Within a collision-limit estimate on r2SCAN-D4//PBE0-D3(BJ) with Lindemann falloff, the gas-phase reaction NHCHCHNH → NHCHCHN + H (remark: not checked against measurements) is found to have a log₁₀ k_ub (s⁻¹), upper bound at T = 300 °C and p(N2) = 100 Pa of -15.9. Within a collision-limit estimate on PBE0-D3(BJ) with Lindemann falloff, the gas-phase reaction H2O → OH + H (remark: not checked against measurements) is found to have a log₁₀ k_ub (s⁻¹), upper bound at T = 300 °C and p(N2) = 100 Pa of -35.0. Within a collision-limit estimate on ωB97M-V//PBE0-D3(BJ) with Lindemann falloff, the gas-phase reaction CH2CHCHCO → CH2CHCH + CO (remark: not checked against measurements; a species has a lower, rearranged form; the products need a change of spin) is found to have a log₁₀ k_ub (s⁻¹), upper bound at T = 300 °C and p(N2) = 100 Pa of -7.4. the gas-phase reaction Zr(N(CH3)2)3Cp → Zr(N(CH3)2)2(CH3N)Cp + CH3 was studied in a collision-limit estimate on ωB97M-V//PBE0-D3(BJ) with Lindemann falloff (remark: not checked against measurements), where its log₁₀ k_ub (s⁻¹), upper bound at T = 300 °C and p(N2) = 100 Pa equals -11.3. Within a collision-limit estimate on CCSD(T)//PBE0-D3(BJ) with Lindemann falloff, the gas-phase reaction Al(CH2CHCH2)I2 → AlI2 + CH2CHCH2 (remark: not checked against measurements; the program warned about an electronic state) is found to have a log₁₀ k_ub (s⁻¹), upper bound at T = 300 °C and p(N2) = 100 Pa of -5.6. Within a collision-limit estimate on PBE0-D3(BJ) with Lindemann falloff, the gas-phase reaction AlCl3 → AlCl2 + Cl (remark: not checked against measurements) is found to have a log₁₀ k_ub (s⁻¹), upper bound at T = 300 °C and p(N2) = 100 Pa of -28.7. the gas-phase reaction cyclo[C(CHCH3)CHCHCHCH] → cyclo[C(CHCH2)CHCHCHCH] + H was studied in a collision-limit estimate on ωB97M(2)//PBE0-D3(BJ) with Lindemann falloff (remark: not checked against measurements), where its log₁₀ k_ub (s⁻¹), upper bound at T = 300 °C and p(N2) = 100 Pa equals -14.0. the gas-phase reaction Al(CH3CH(CH2)CH3)2(CH3) → Al(CH3CH(CH2)CH3)(CH3) + CH3CH(CH2)CH3 was studied in a collision-limit estimate on CCSD(T)//PBE0-D3(BJ) with Lindemann falloff (remark: not checked against measurements), where its log₁₀ k_ub (s⁻¹), upper bound at T = 300 °C and p(N2) = 100 Pa equals -9.7. the gas-phase reaction Hdmap → CH3N(CH2)CH3 + CH3CHOH (Hdmap: 1-dimethylamino-2-propanol) was studied in a collision-limit estimate on ωB97M-V//PBE0-D3(BJ) with Lindemann falloff (remark: not checked against measurements), where its log₁₀ k_ub (s⁻¹), upper bound at T = 300 °C and p(N2) = 100 Pa equals -9.1. the gas-phase reaction CH2CHCHCCH2 → CH2CHCCCH2 + H was studied in a collision-limit estimate on CCSD(T)//PBE0-D3(BJ) with Lindemann falloff (remark: not checked against measurements), where its log₁₀ k_ub (s⁻¹), upper bound at T = 300 °C and p(N2) = 100 Pa equals -15.9. Within a collision-limit estimate on ωB97M-V//PBE0-D3(BJ) with Lindemann falloff, the gas-phase reaction WOI → WI + O (remark: not checked against measurements) is found to have a log₁₀ k_ub (s⁻¹), upper bound at T = 300 °C and p(N2) = 100 Pa of -53.7. the gas-phase reaction SiH3CH3 → CH3 + SiH3 was studied in a collision-limit estimate on ωB97M(2)//PBE0-D3(BJ) with Lindemann falloff (remark: not checked against measurements), where its log₁₀ k_ub (s⁻¹), upper bound at T = 300 °C and p(N2) = 100 Pa equals -16.4. the gas-phase reaction Al(CH2CHCH2)I2 → Al(CH2CHCH2)I + I was studied in a collision-limit estimate on ωB97M-V//PBE0-D3(BJ) with Lindemann falloff (remark: not checked against measurements), where its log₁₀ k_ub (s⁻¹), upper bound at T = 300 °C and p(N2) = 100 Pa equals -13.1. Within a collision-limit estimate on r2SCAN-D4//PBE0-D3(BJ) with Lindemann falloff, the gas-phase reaction cyclo[C(CH(CH3)2)CH2CH2C(CH3)CHCH] → cyclo[C(CH3)CH2CH2C(CHCH3)CHCH] + CH3 (remark: not checked against measurements) is found to have a log₁₀ k_ub (s⁻¹), upper bound at T = 300 °C and p(N2) = 100 Pa of -2.1. Within a collision-limit estimate on r2SCAN-D4//PBE0-D3(BJ) with Lindemann falloff, the gas-phase reaction Al(Me-amd)Cl2 → AlCl2 + Me-amd (Me-amd: N,N'-dimethylacetamidinate) (remark: not checked against measurements) is found to have a log₁₀ k_ub (s⁻¹), upper bound at T = 300 °C and p(N2) = 100 Pa of -24.8. Within a collision-limit estimate on PBE0-D3(BJ) with Lindemann falloff, the gas-phase reaction RhCp(CO)2 → Rh(CO)2 + Cp (remark: not checked against measurements) is found to have a log₁₀ k_ub (s⁻¹), upper bound at T = 300 °C and p(N2) = 100 Pa of -12.6. the gas-phase reaction RhCl(PF3)2 → RhCl(PF3) + PF3 was studied in a collision-limit estimate on CCSD(T)//PBE0-D3(BJ) with Lindemann falloff (remark: not checked against measurements; spin-orbit coupling is treated only roughly; a ground state's spin is unsure; the products need a change of spin), where its log₁₀ k_ub (s⁻¹), upper bound at T = 300 °C and p(N2) = 100 Pa equals 0.0. the gas-phase reaction ScBr3 → ScBr2 + Br was studied in a collision-limit estimate on CCSD(T)//PBE0-D3(BJ) with Lindemann falloff (remark: not checked against measurements; the program warned about an electronic state), where its log₁₀ k_ub (s⁻¹), upper bound at T = 300 °C and p(N2) = 100 Pa equals -27.1. Within a collision-limit estimate on ωB97M-V//PBE0-D3(BJ) with Lindemann falloff, the gas-phase reaction AlF → Al + F (remark: not checked against measurements) is found to have a log₁₀ k_ub (s⁻¹), upper bound at T = 300 °C and p(N2) = 100 Pa of -54.7. Within a collision-limit estimate on PBE0-D3(BJ) with Lindemann falloff, the gas-phase reaction cyclo[C(CH3)(SiH3)CHCHCHCH] → MeCp + SiH3 (remark: not checked against measurements) is found to have a log₁₀ k_ub (s⁻¹), upper bound at T = 300 °C and p(N2) = 100 Pa of -4.6. the gas-phase reaction AlH3(N(CH3)3) → AlH3 + N(CH3)3 was studied in a collision-limit estimate on PBE0-D3(BJ) with Lindemann falloff (remark: not checked against measurements), where its log₁₀ k_ub (s⁻¹), upper bound at T = 300 °C and p(N2) = 100 Pa equals 4.2. the gas-phase reaction SiH3I → SiH2I + H was studied in a collision-limit estimate on ωB97M(2)//PBE0-D3(BJ) with Lindemann falloff (remark: not checked against measurements), where its log₁₀ k_ub (s⁻¹), upper bound at T = 300 °C and p(N2) = 100 Pa equals -20.2. the gas-phase reaction SiBrI3 → SiBrI2 + I was studied in a collision-limit estimate on ωB97M-V//PBE0-D3(BJ) with Lindemann falloff (remark: not checked against measurements), where its log₁₀ k_ub (s⁻¹), upper bound at T = 300 °C and p(N2) = 100 Pa equals -8.9. the gas-phase reaction Ti(CH3)Cl3 → Ti(CH3)Cl2 + Cl was studied in a collision-limit estimate on ωB97M-V//PBE0-D3(BJ) with Lindemann falloff (remark: not checked against measurements), where its log₁₀ k_ub (s⁻¹), upper bound at T = 300 °C and p(N2) = 100 Pa equals -18.3.